DFT results

GaAl₃As₄ (gallium aluminum arsenide) (R3m) by DFT (LDA) => lattice parameter a 3.983 angstrom, c-axis lattice parameter 38.97 angstrom
NbWS₄ (niobium tungsten sulfide) (P6̄m2), Cl_S (next to 3 W), 1 of 16 replaced by PBE+D3(BJ) => density of states within about 0.4 eV of the Fermi energy 0.380 states/eV per atom
Cd₂TiSnO₆ (cadmium titanium tin oxide) (R3), V_Ti⁰, 40-atom supercell, elemental reference states by DFT-PBEsol => E_form 15.14 eV
Ta2O5 (Pmmn), (010) surface, 6.5 Å film by DFT-PBE => ionization potential (IP) 5.58 eV
Al4GeO8 (C2/m), (001) surface, 15.2 Å film by HSE06@PBE => computed band gap 3.94 eV
L12 PdAu₃ by vdW-DF2 => volume per atom 19.7 Å^3/atom
Zr2InC MAX phase (P63/mmc), (11-20) surface, 8.3 Å film by DFT-PBEsol => density of states within about 0.2 eV of the Fermi energy 0.801 states/eV per atom
Ge₂SbAuTe₅(112̄0) surface (P3m1), 6.3-Å-thick slab by DFT (LDA) => WF 4.62 eV
Sn₂GeSi₅ (P1) by SCAN => m_h* (harmonic average over directions) 0.145 m0
HgSiN2 (R3m), neutral H interstitial, 28-atom cell by DFT-PBEsol (remark: doubtful: the average over energy may be far from the value at the Fermi level itself, and can even change the other way) => density of states within about 0.4 eV of the Fermi energy 0.115 states/eV per atom
L12 Fe₃Ge(111) surface, 8.3-Å-thick slab by DFT-PBE (remark: doubtful: it includes the strain energy of another functional's geometry) => surface energy 1.48 J m⁻²
γ-alane(010) surface, 11.0-Å-thick slab by DFT (r2SCAN) => E_vac − E_CBM 3.13 eV
barium hexafluorogermanate(112̄0) surface (R3̄m), 7.5-Å-thick slab by PBE+D3 => E_vac − E_CBM 3.49 eV
Al₅P₃Sb₂ (I4̄m2) by PET-OMat-S+D3(BJ) (machine-learned potential) => bulk modulus K 71 GPa
3R-molybdenum diselenide by r2SCAN+D3(BJ) => lattice parameter a 3.305 angstrom, c-axis lattice parameter 19.45 angstrom, density 6.871 g/cm^3, nearest-neighbor distance averaged over all atoms 2.526 angstrom, mean spacing of neighbouring layers 6.485 angstrom [expt.: a = 3.292, c = 19.392 Å (3R); MoSe2 (hexagonal, P63/mmc): density = 6.9806 g/cm³ (single crystal)]
PtNiSi₂ (platinum nickel silicide) (Pmn2₁) by DFT-PBEsol => lattice parameter a 3.486 angstrom, lattice parameter b 5.345 angstrom, c-axis lattice parameter 5.773 angstrom, density 9.569 g/cm^3, nearest-neighbor distance averaged over all atoms 2.345 angstrom, minimum nearest-neighbour distance 2.342 angstrom